Relaxed structures from a DFT study of a Si vacancy near the interface of SiO2 on Si(111)

They can include metastable forms and reference structures, such as a clean host or a free molecule. Learned potentials proposed many of the starting structures, and made any amorphous part.

A periodic cell (H6O85Si181, charge -1, net moment 1 μB), relaxed in r2SCAN:
272
Lattice="11.5491 0 0 0 13.3358 0 -0.2515 0.7446 30.4363" pbc="T T T"
Si 9.574 3.618 0.557
Si 7.647 0.197 0.655
Si 11.472 0.281 0.696
Si 0.062 6.894 0.738
Si 1.887 10.265 0.725
Si 5.635 10.331 0.687
Si 9.617 10.261 0.677
Si 3.812 0.383 0.785
Si 1.986 3.446 0.756
Si 5.711 3.592 0.832
Si 3.792 6.919 0.752
Si 7.645 6.845 0.859
Si 7.686 2.457 1.407
Si 7.621 9.162 1.353
Si 1.881 12.512 1.438
Si 11.488 2.502 1.452
Si 1.928 5.71 1.5
Si 9.643 5.797 1.491
Si 3.789 9.142 1.526
Si 11.522 9.132 1.493
Si 5.708 12.518 1.509
Si 9.577 12.471 1.49
Si 5.7 5.802 1.617
Si 3.854 2.492 1.761
Si 7.698 2.46 3.805
Si 11.513 2.48 3.833
Si -0.032 9.131 3.849
Si 7.658 9.146 3.762
Si 1.888 12.483 3.817
Si 1.917 5.753 3.868
Si 9.636 5.788 3.853
Si 3.819 9.131 3.873
Si 5.734 12.486 3.865
Si 9.591 12.474 3.85
Si 5.749 5.793 3.958
Si 3.838 2.472 4.053
Si 9.602 1.361 4.646
Si 1.889 7.996 4.618
Si 9.576 8.028 4.609
Si -0.031 11.362 4.628
Si 3.804 11.365 4.638
Si 7.662 11.351 4.617
Si 1.869 1.347 4.671
Si 5.792 1.353 4.686
Si -0.018 4.674 4.679
Si 7.719 4.669 4.664
Si 5.757 8.039 4.651
Si 3.826 4.701 4.753
Si 1.887 1.339 7.029
Si 5.787 1.346 7.03
Si 9.615 1.358 7.017
Si -0.007 4.671 7.035
Si 7.759 4.66 7.049
Si 1.897 7.997 6.971
Si 5.763 8.025 7.009
Si 9.593 8.025 6.986
Si 7.676 11.348 6.983
Si -0.029 11.361 6.993
Si 3.818 11.353 6.998
Si 3.842 4.686 7.082
Si 1.883 10.218 7.747
Si -0.036 0.237 7.827
Si 3.835 0.241 7.791
Si 7.697 0.226 7.8
Si 1.905 3.559 7.823
Si 5.803 3.579 7.785
Si -0.03 6.907 7.781
Si 3.824 6.92 7.797
Si 7.682 6.901 7.8
Si 5.75 10.249 7.787
Si 9.597 10.248 7.789
Si 9.683 3.533 7.933
Si 5.864 3.581 10.12
Si -0.021 6.899 10.142
Si 3.821 6.899 10.144
Si 1.879 10.183 10.094
Si 5.751 10.246 10.145
Si 1.95 3.551 10.171
Si 7.69 6.894 10.164
Si 9.598 10.264 10.16
Si -0.013 13.56 10.192
Si 3.834 13.578 10.153
Si 7.695 13.567 10.152
Si 9.792 3.484 10.362
Si 3.926 2.508 10.867
Si 1.9 5.781 10.944
Si 5.741 5.79 10.923
Si 9.624 5.777 10.944
Si 3.81 9.123 10.887
Si 7.68 9.138 10.936
Si 1.899 12.387 10.853
Si 5.759 12.466 10.944
Si 7.756 2.446 10.951
Si -0.056 9.113 10.951
Si 9.586 12.478 11.005
Si 0.253 2.321 11.279
Si 3.742 2.526 13.196
Si 3.727 9.169 13.223
Si 1.798 12.506 13.181
Si 7.652 2.453 13.288
Si 1.782 5.759 13.304
Si 5.66 5.809 13.28
Si 9.583 5.824 13.282
Si 11.433 9.142 13.327
Si 7.629 9.185 13.296
Si 5.699 12.498 13.309
Si 1.585 1.539 13.395
Si 9.508 12.601 13.379
Si 7.632 4.708 13.938
Si 5.67 8.067 13.95
Si 5.668 1.423 14.004
Si 11.405 4.541 14.01
Si 1.834 8.012 14.043
Si 3.73 11.397 14.001
Si 11.41 11.398 14.031
Si 9.657 1.549 14.122
Si 3.727 4.723 14.143
Si 9.491 8.02 14.144
Si 7.599 11.39 14.189
Si 1.642 1.493 15.761
Si 5.607 1.451 16.338
Si 7.645 4.694 16.255
Si -0.1 4.757 16.34
Si 5.634 8.088 16.267
Si 3.663 11.417 16.346
Si 1.831 8.065 16.398
Si 11.328 11.395 16.386
Si 9.483 1.443 16.5
Si 9.423 7.988 16.537
Si 3.718 4.755 16.584
Si 7.498 11.371 16.612
Si 3.554 13.73 16.739
Si 1.737 3.487 17.045
Si -0.033 13.672 16.968
Si 5.739 3.675 17.139
Si 1.713 10.31 17.076
Si 9.565 3.702 17.247
Si 7.391 6.829 17.164
Si -0.098 6.963 17.163
Si 7.495 13.681 17.179
Si 3.797 7.072 17.295
Si 5.489 10.217 17.269
Si 9.45 10.21 17.303
H 3.301 0.568 18.188
O 0.575 0.454 18.515
O 1.556 2.961 18.62
O 6.865 6.497 18.725
O 1.63 10.32 18.716
O 7.309 0.532 18.818
O 6.08 3.897 18.756
O 9.701 3.934 18.891
O 4.098 7.456 18.907
O 5.184 9.884 18.886
O 9.558 10.001 18.958
Si 1.203 1.617 19.448
Si 0.105 6.857 19.486
Si 6.516 5.187 19.643
Si 4.499 8.743 19.845
H 1.127 5.86 19.886
O 10.181 6.329 20.033
O 0.556 8.311 20.117
Si 1.582 9.578 20.138
O 7.926 11.673 20.093
Si 7.988 13.282 20.141
O 2.518 1.079 20.231
Si 9.479 4.863 20.205
O 9.518 13.773 20.271
Si 8.883 10.402 20.369
O 7.882 4.912 20.465
O 3.104 9.198 20.533
O 0.106 1.907 20.604
O 5.269 5.382 20.677
O 7.977 9.24 21.033
O 5.508 8.508 21.123
O 1.085 10.672 21.212
Si 10.62 0.912 21.348
O 7.224 13.806 21.435
O 4.761 1.379 21.514
O 10.127 4.229 21.529
O 10.012 10.757 21.455
Si 3.159 1.46 21.653
O -0.167 12.937 21.908
Si 6.7 9.165 22.027
Si -0.142 11.324 22.01
O 2.718 2.964 22.086
Si 5.168 5.524 22.282
Si 6.023 0.887 22.383
O 9.98 1.803 22.551
O 1.386 6.904 22.591
O 6.312 10.636 22.593
O 6.628 6.087 22.67
Si 10.416 3.35 22.834
O 3.935 6.473 22.769
O 2.645 13.78 22.82
H 0.615 7.34 22.959
O 5.081 4.127 23.1
O 0.414 3.372 23.206
O 5.572 12.994 23.305
O 6.578 2.03 23.364
O 7.096 8.406 23.429
Si 1.982 3.39 23.473
O 0.008 10.879 23.548
Si 2.536 6.374 23.601
Si 6.049 11.576 23.875
O 2.393 4.829 24.014
Si 7.028 6.893 23.995
Si 5.978 3.288 24.147
O 9.695 3.989 24.123
Si 2.284 0.722 24.383
O 2.375 2.315 24.619
O 8.432 6.326 24.609
O 0.764 13.624 24.67
O 7.219 4.068 24.797
O 4.833 11.054 24.8
O 7.346 11.758 24.846
O 2.309 10.891 24.941
H 9.872 13.106 24.873
O 2.382 7.15 25.026
Si 0.726 10.601 24.956
Si 8.648 4.76 25.051
O 5.811 6.625 25.055
O 0.594 9.037 25.295
O 3.32 13.261 25.337
O 5.035 2.849 25.382
Si 3.559 11.676 25.575
Si 11.123 13.081 25.626
O 0.025 11.568 26.048
Si 1.478 7.949 26.1
Si 7.553 11.981 26.441
O 9.098 4.662 26.605
Si 5.751 6.276 26.64
O 7.535 13.549 26.832
Si 5.112 3.257 26.944
O 8.952 11.298 26.896
O 10.963 13.985 26.945
O 5.822 4.714 27.041
O 0.347 7.138 26.956
O 7.056 7.044 27.164
O 2.476 8.593 27.206
O 3.774 11.458 27.169
O 4.377 6.804 27.272
O 6.377 11.259 27.252
O 3.654 3.326 27.609
O 5.94 2.132 27.743
O 8.507 2.419 27.799
O 10.956 3.169 27.792
O 10.646 9.379 27.802
O 1.586 1.775 27.917
Si 9.439 3.723 27.884
Si 7.33 1.353 27.962
Si -0.015 1.673 28.041
Si 3.775 8.084 28.033
O 4.902 9.234 28.026
Si 5.029 10.842 27.998
O 9.484 7.056 28.107
Si 10.923 7.791 28.085
Si 9.326 10.282 28.098
Si 7.985 7.633 28.31
O 8.085 9.246 28.273
Si 2.709 2.628 28.705
O 9.245 4.44 29.329
O 7.358 0.725 29.448
O 11.104 1.095 29.486
O 0.044 7.61 29.537
O 3.416 7.673 29.541
O 9.496 11.123 29.463
O 5.091 11.361 29.516
O 3.537 1.565 29.617
O 2.003 3.801 29.593
O 7.29 7.213 29.689
H 1.656 10.959 29.668
H 5.3 4.365 29.786

A periodic cell (H6O85Si181, charge -1, net moment 1 μB), relaxed in r2SCAN:
272
Lattice="11.5491 0 0 0 13.3358 0 -0.2515 0.7446 30.4363" pbc="T T T"
Si 7.597 0.194 0.64
Si 9.527 3.618 0.56
Si 11.422 0.276 0.683
Si 1.942 3.446 0.723
Si 0.021 6.891 0.729
Si 3.744 6.924 0.733
Si 1.839 10.266 0.714
Si 5.594 10.327 0.683
Si 9.575 10.252 0.667
Si 3.764 0.382 0.765
Si 5.659 3.59 0.806
Si 7.606 6.842 0.84
Si 7.577 9.155 1.339
Si 7.631 2.454 1.388
Si 11.446 2.501 1.431
Si 1.833 12.513 1.425
Si 1.885 5.709 1.486
Si 9.599 5.798 1.485
Si 3.74 9.144 1.516
Si 11.478 9.127 1.488
Si 5.656 12.517 1.496
Si 9.527 12.464 1.47
Si 5.648 5.805 1.578
Si 3.801 2.493 1.739
Si 7.603 9.139 3.743
Si 7.628 2.459 3.781
Si 11.456 2.484 3.812
Si 9.575 5.789 3.843
Si 11.465 9.129 3.843
Si 1.83 12.488 3.805
Si 9.532 12.467 3.826
Si 1.861 5.76 3.854
Si 5.671 5.803 3.914
Si 3.761 9.138 3.864
Si 5.672 12.486 3.851
Si 3.769 2.478 4.029
Si 9.539 1.358 4.606
Si 7.629 4.681 4.608
Si 1.837 8.001 4.622
Si 5.698 8.041 4.633
Si 9.521 8.028 4.598
Si 7.601 11.344 4.587
Si 3.742 11.371 4.632
Si 11.461 11.362 4.613
Si 1.805 1.353 4.66
Si 5.717 1.357 4.661
Si 3.764 4.703 4.739
Si 11.476 4.682 4.658
Si 7.609 11.335 6.947
Si 1.809 1.349 7.021
Si 5.698 1.348 7.001
Si 9.534 1.353 6.969
Si 7.633 4.683 6.974
Si 11.474 4.686 7.011
Si 1.846 8.008 6.983
Si 5.702 8.03 6.993
Si 9.534 8.025 6.974
Si 3.75 11.363 6.995
Si 11.457 11.363 6.977
Si 3.768 4.686 7.073
Si 7.609 0.216 7.727
Si 3.752 0.25 7.791
Si 11.433 0.238 7.806
Si 1.828 3.57 7.825
Si 5.72 3.568 7.785
Si 9.545 3.569 7.779
Si 3.776 6.917 7.797
Si 7.618 6.906 7.783
Si 11.463 6.918 7.779
Si 1.821 10.234 7.765
Si 9.533 10.248 7.768
Si 5.683 10.252 7.773
Si 5.735 3.55 10.136
Si 9.551 3.552 10.133
Si -0.074 6.921 10.146
Si 3.787 6.898 10.148
Si 1.813 10.231 10.123
Si 5.684 10.247 10.132
Si 9.53 10.257 10.136
Si 7.591 13.544 10.059
Si 1.815 3.564 10.183
Si 7.626 6.901 10.153
Si 3.744 13.583 10.16
Si 11.41 13.581 10.169
Si 7.65 2.39 10.909
Si 3.784 2.497 10.91
Si 1.856 5.8 10.937
Si 5.707 5.759 10.938
Si 9.562 5.786 10.911
Si 3.75 9.129 10.891
Si 7.617 9.14 10.92
Si 1.797 12.452 10.902
Si 5.674 12.464 10.933
Si 11.434 2.452 11.015
Si 11.433 9.143 10.962
Si 9.467 12.476 10.956
Si 7.914 2.021 13.23
Si 3.766 9.1 13.232
Si 3.834 2.535 13.255
Si 5.805 5.651 13.297
Si 1.881 5.843 13.297
Si 9.606 5.769 13.261
Si 7.633 9.167 13.281
Si 11.37 9.25 13.339
Si 1.76 12.454 13.25
Si 5.614 12.454 13.305
Si 9.239 12.836 13.293
Si 11.365 2.415 13.39
Si 1.88 1.379 13.877
Si 7.817 4.397 13.94
Si 5.731 7.96 13.941
Si 5.768 1.367 14.004
Si 3.696 11.316 14.03
Si -0.01 4.668 14.05
Si 9.498 7.992 14.129
Si 1.819 8.088 14.059
Si 11.235 11.594 14.055
Si 3.803 4.731 14.191
Si 7.542 11.385 14.164
Si 1.964 1.338 16.161
Si 5.771 1.396 16.349
Si 7.763 4.601 16.252
Si 5.722 8.041 16.253
Si 9.706 1.473 16.358
Si 0.002 4.715 16.396
Si 1.89 8.057 16.415
Si 3.738 11.346 16.378
Si 11.352 11.425 16.411
Si 9.49 7.952 16.524
Si 3.809 4.731 16.638
Si 7.566 11.374 16.586
Si 3.85 13.588 17.039
Si 7.476 6.764 17.119
Si 1.744 10.304 17.079
Si 0.064 13.673 17.099
Si 7.73 13.706 17.112
Si 1.845 3.459 17.167
Si 5.841 3.624 17.151
Si -0.025 6.937 17.176
Si 5.586 10.172 17.249
Si 9.671 3.633 17.287
Si 3.876 7.058 17.295
Si 9.493 10.182 17.288
H 3.824 13.599 18.522
O 0.564 0.473 18.688
O 7.529 0.585 18.75
O 6.941 6.438 18.677
O 1.577 10.351 18.716
O 1.56 3.02 18.757
O 6.164 3.848 18.772
O 9.796 3.919 18.929
O 4.159 7.45 18.905
O 5.287 9.857 18.87
O 9.552 9.961 18.943
Si 0.172 6.849 19.505
Si 1.219 1.659 19.568
Si 6.588 5.158 19.634
Si 4.556 8.747 19.828
H 1.212 5.865 19.887
O 10.262 6.311 20.073
O 0.614 8.308 20.131
Si 1.613 9.596 20.134
O 7.995 11.712 20.068
Si 8.07 13.322 20.127
Si 9.547 4.848 20.235
O 2.563 1.117 20.291
Si 8.914 10.416 20.353
O 9.576 13.813 20.391
O 7.947 4.913 20.475
O 3.154 9.239 20.47
O 5.331 5.384 20.652
O 0.166 1.949 20.761
O 5.535 8.511 21.126
O 7.999 9.28 21.05
O 1.142 10.668 21.242
O 10.069 10.769 21.41
O 7.198 13.833 21.357
Si 10.679 0.928 21.466
O 4.783 1.446 21.567
O 10.153 4.21 21.576
Si 3.185 1.497 21.718
Si 6.716 9.188 22.032
Si -0.102 11.319 22.018
O -0.107 12.933 21.97
O 2.724 2.989 22.166
Si 5.205 5.527 22.257
Si 6.063 0.915 22.377
O 1.399 6.789 22.587
O 6.304 10.657 22.583
O 10.059 1.81 22.688
O 6.649 6.114 22.667
O 3.953 6.458 22.74
Si 10.456 3.379 22.907
H 0.595 7.169 22.946
O 2.677 13.801 22.872
O 5.131 4.123 23.06
O 0.444 3.494 23.305
O 5.613 13.024 23.303
O 6.659 2.044 23.357
O 7.097 8.434 23.441
Si 2.011 3.419 23.561
Si 2.577 6.354 23.611
O -0.005 10.853 23.554
Si 6.05 11.594 23.869
Si 7.022 6.918 24
Si 6.01 3.291 24.126
O 2.505 4.829 24.117
O 9.697 4.029 24.164
Si 2.281 0.728 24.427
O 8.421 6.359 24.633
O 2.357 2.316 24.692
O 0.757 13.624 24.682
O 7.214 4.097 24.809
O 4.825 11.079 24.783
O 7.346 11.748 24.846
O 2.301 10.891 24.934
H 9.864 13.08 24.85
O 5.79 6.641 25.044
O 2.393 7.189 25
Si 0.717 10.599 24.961
Si 8.636 4.794 25.075
O 5.039 2.833 25.336
O 0.577 9.039 25.307
O 3.308 13.26 25.383
Si 3.549 11.671 25.578
Si 11.105 13.075 25.62
Si 1.48 7.956 26.09
O 0.02 11.569 26.053
Si 7.545 11.978 26.438
O 9.067 4.684 26.631
Si 5.723 6.266 26.625
O 7.524 13.547 26.823
Si 5.076 3.239 26.902
O 8.946 11.297 26.891
O 10.913 13.989 26.929
O 5.771 4.7 27.012
O 0.358 7.134 26.953
O 7.038 7.009 27.157
O 2.477 8.61 27.19
O 3.764 11.425 27.166
O 4.355 6.8 27.266
O 6.37 11.257 27.253
O 3.612 3.295 27.559
O 5.901 2.118 27.711
O 8.465 2.427 27.803
O 10.916 3.167 27.803
O 10.636 9.372 27.792
Si 7.294 1.35 27.948
O 1.54 1.763 27.909
Si 9.401 3.727 27.894
Si -0.061 1.667 28.032
Si 3.763 8.085 28.023
O 4.908 9.218 28.032
Si 5.024 10.827 27.995
O 9.476 7.048 28.081
Si 10.916 7.783 28.069
Si 9.311 10.268 28.082
O 8.069 9.229 28.235
Si 7.974 7.616 28.288
Si 2.672 2.622 28.676
O 9.202 4.447 29.335
O 7.307 0.721 29.434
O 11.056 1.079 29.474
O 0.017 7.604 29.53
O 3.372 7.68 29.525
O 9.464 11.1 29.455
O 5.068 11.355 29.511
O 3.499 1.565 29.598
O 1.976 3.806 29.56
O 7.282 7.208 29.672
H 1.603 10.96 29.658
H 5.244 4.355 29.76

A periodic cell (H6O85Si181, charge -1, net moment 1 μB), relaxed in r2SCAN:
272
Lattice="11.5491 0 0 0 13.3358 0 -0.2515 0.7446 30.4363" pbc="T T T"
Si 7.554 0.169 0.624
Si 9.501 3.609 0.596
Si 9.534 10.224 0.646
Si 11.384 0.255 0.706
Si 3.739 0.361 0.742
Si 1.941 3.422 0.671
Si 0.012 6.876 0.694
Si 3.744 6.909 0.723
Si 1.808 10.256 0.701
Si 5.581 10.32 0.668
Si 5.64 3.57 0.794
Si 7.606 6.84 0.835
Si 7.602 2.426 1.389
Si 11.436 2.489 1.419
Si 1.874 5.688 1.444
Si 7.547 9.145 1.36
Si 1.804 12.5 1.425
Si 9.59 5.797 1.494
Si 3.717 9.136 1.489
Si 11.447 9.11 1.463
Si 9.483 12.436 1.461
Si 5.622 12.499 1.504
Si 5.644 5.79 1.559
Si 3.78 2.469 1.723
Si 7.588 2.434 3.78
Si 11.424 2.472 3.805
Si 1.825 5.746 3.816
Si 9.541 5.791 3.85
Si 3.725 9.127 3.842
Si 7.564 9.133 3.762
Si 11.423 9.117 3.824
Si 9.484 12.447 3.821
Si 1.79 12.472 3.807
Si 5.64 5.788 3.893
Si 5.631 12.47 3.86
Si 3.731 2.454 4.022
Si 9.502 1.339 4.601
Si 7.593 4.663 4.586
Si 11.444 4.674 4.639
Si 1.798 7.987 4.594
Si 5.654 8.025 4.623
Si 9.484 8.03 4.617
Si 7.56 11.336 4.613
Si 11.414 11.346 4.61
Si 3.698 11.352 4.631
Si 1.762 1.334 4.667
Si 5.68 1.337 4.677
Si 3.723 4.69 4.706
Si 7.58 4.663 6.944
Si 1.749 1.328 7.033
Si 5.653 1.328 7.024
Si 9.487 1.338 6.97
Si 3.707 4.679 7.037
Si 11.426 4.681 6.988
Si 1.793 7.998 6.958
Si 5.648 8.014 6.982
Si 9.485 8.035 7.001
Si 3.696 11.343 6.994
Si 7.562 11.334 6.98
Si 11.398 11.349 6.981
Si 9.497 3.564 7.747
Si 3.697 0.228 7.793
Si 7.574 0.211 7.784
Si 11.368 0.214 7.833
Si 1.773 3.561 7.801
Si 5.652 3.566 7.754
Si 3.716 6.906 7.78
Si 7.565 6.88 7.754
Si 11.415 6.909 7.77
Si 1.763 10.217 7.758
Si 5.629 10.233 7.773
Si 9.481 10.262 7.832
Si 5.648 3.558 10.097
Si 9.503 3.557 10.094
Si 3.714 6.892 10.133
Si 7.566 6.868 10.113
Si 11.42 6.914 10.136
Si 1.746 10.215 10.119
Si 5.623 10.224 10.131
Si 7.544 13.559 10.14
Si 1.752 3.559 10.15
Si 9.469 10.303 10.232
Si 3.675 13.559 10.16
Si 11.333 13.569 10.212
Si 3.707 2.48 10.879
Si 7.576 2.454 10.869
Si 1.794 5.783 10.933
Si 5.629 5.758 10.916
Si 9.507 5.779 10.894
Si 3.68 9.116 10.889
Si 7.556 9.09 10.881
Si 1.726 12.426 10.912
Si 5.612 12.442 10.927
Si 11.381 2.459 10.988
Si 11.375 9.126 10.979
Si 9.396 12.535 11.158
Si 7.71 2.362 13.188
Si 3.677 2.45 13.218
Si 7.523 8.95 13.216
Si 3.667 9.096 13.232
Si 11.116 2.32 13.328
Si 5.633 5.662 13.281
Si 1.797 5.755 13.299
Si 9.558 5.758 13.25
Si 1.679 12.412 13.262
Si 5.596 12.418 13.289
Si 11.343 9.135 13.361
Si 9.185 12.514 13.635
Si 1.686 1.349 13.831
Si 5.671 1.388 13.91
Si 7.654 4.582 13.918
Si 5.579 7.908 13.932
Si -0.107 4.557 14.015
Si 3.642 11.315 14.023
Si 9.447 7.934 14.144
Si 1.768 7.991 14.083
Si 7.407 11.08 14.1
Si 11.249 11.397 14.137
Si 3.703 4.629 14.174
Si 8.062 13.505 15.841
Si 1.96 1.269 16.109
Si 5.914 1.294 16.229
Si 7.753 4.587 16.236
Si 5.696 7.988 16.24
Si 0.008 4.615 16.371
Si 1.874 7.952 16.448
Si 3.726 11.289 16.372
Si 7.56 11.235 16.478
Si 11.383 11.295 16.481
Si 3.818 4.615 16.625
Si 9.482 7.889 16.556
Si 3.92 13.543 16.97
Si 5.89 3.528 17.129
Si 7.459 6.729 17.114
Si 1.78 10.201 17.139
Si 1.852 3.356 17.162
Si -0.053 6.826 17.215
Si 5.566 10.119 17.244
Si 0.154 13.524 17.197
Si 9.562 1.248 17.298
Si 9.661 3.628 17.32
Si 3.882 6.963 17.304
Si 9.475 10.122 17.304
H 3.873 13.658 18.454
O 1.588 2.878 18.745
O 6.91 6.424 18.667
O 0.765 13.597 18.748
O 8.859 0.885 18.76
O 6.178 3.81 18.754
O 1.686 10.265 18.777
O 9.807 3.998 18.936
O 4.169 7.378 18.907
O 5.268 9.803 18.864
O 9.443 10.028 18.965
Si 1.236 1.551 19.606
Si 6.577 5.134 19.612
Si 0.197 6.764 19.556
Si 4.594 8.665 19.834
H 1.254 5.785 19.904
O 8.093 12.008 20.018
O 0.655 8.232 20.136
Si 8.329 13.605 20.134
O 10.328 6.249 20.245
Si 1.678 9.499 20.19
Si 9.529 4.822 20.297
Si 8.908 10.644 20.358
O 2.502 1.091 20.488
O 7.93 4.922 20.462
O 3.211 9.123 20.543
O 6.98 1.004 20.625
O 0.017 1.896 20.614
O 5.341 5.367 20.648
O 5.641 8.43 21.08
O 7.939 9.618 21.131
O 9.38 0.522 21.319
O 1.198 10.564 21.3
O 10.146 10.942 21.341
O 9.989 4.045 21.628
Si 10.855 0.966 21.73
O 4.721 1.518 21.668
Si 3.147 1.555 21.878
O 0.174 12.959 21.944
Si 6.203 1.063 22.035
Si -0.002 11.349 22.015
Si 6.692 9.205 22.063
O 2.66 3.055 22.253
Si 5.276 5.539 22.252
O 1.574 6.861 22.581
O 6.742 6.062 22.666
O 4.094 6.549 22.749
O 5.995 10.474 22.774
O 6.231 12.976 22.758
H 0.674 6.944 22.902
O 10.702 1.922 23.029
Si 10.613 3.541 23.01
O 5.157 4.131 23.043
O 2.714 0.593 23.111
O 6.799 2.111 23.119
O 0.528 4.158 23.207
O 7.245 8.392 23.376
Si 1.999 3.653 23.607
Si 2.732 6.459 23.639
O 0.014 10.928 23.568
Si 6.106 11.74 23.76
Si 6.081 3.242 24.021
Si 7.094 6.906 23.982
O 2.729 4.942 24.198
O 9.796 4.047 24.288
Si 2.124 0.924 24.59
O 8.454 6.33 24.673
O 4.803 11.817 24.691
O 0.639 13.685 24.726
O 2.037 2.525 24.763
O 7.259 4.033 24.773
O 7.372 11.748 24.789
O 2.346 11.117 24.933
H 9.781 13.043 24.887
O 5.838 6.698 25.014
O 2.501 7.311 25.007
Si 0.78 10.713 24.965
Si 8.647 4.768 25.124
O 5.099 2.68 25.199
O 0.693 9.151 25.3
Si 3.516 11.986 25.628
Si 11.016 13.087 25.664
O 3.083 13.549 25.683
Si 1.538 8.036 26.085
O 0.021 11.609 26.081
Si 7.555 11.975 26.385
Si 5.701 6.237 26.569
O 8.998 4.646 26.693
Si 5.035 3.149 26.763
O 5.634 4.651 26.835
O 7.525 13.539 26.797
O 0.388 7.191 26.891
O 8.952 11.297 26.853
O 10.799 0.667 26.966
O 3.813 11.509 27.147
O 4.368 6.831 27.227
O 7.044 6.842 27.192
O 2.492 8.657 27.235
O 6.383 11.236 27.185
O 3.57 3.151 27.43
O 5.9 2.107 27.633
O 10.632 9.377 27.773
Si 7.268 1.323 27.938
O 1.476 1.714 27.923
O 8.456 2.389 27.89
O 10.886 3.17 27.868
Si 9.364 3.709 27.955
O 9.503 7.029 28.026
Si 10.931 7.79 28.026
Si 3.792 8.102 28.02
O 4.919 9.25 28.014
Si 9.278 10.239 28.031
Si 5.048 10.856 27.968
Si -0.123 1.651 28.068
O 8.051 9.175 28.083
Si 7.99 7.566 28.242
Si 2.659 2.563 28.625
O 9.156 4.46 29.374
O 9.368 11.039 29.429
O 7.212 14.017 29.419
O 11.003 1.043 29.499
O 2.014 3.781 29.511
O 0.016 7.594 29.494
O 3.423 7.661 29.514
O 5.116 11.372 29.488
O 3.488 1.522 29.566
H 1.567 10.965 29.643
H 5.229 4.323 29.746
O 7.33 7.242 29.663
